[r²SCAN] LaRh2GaSb (P4/nmm): Sb 5p contribution to N(EF) in states per eV per Sb atom = 0.47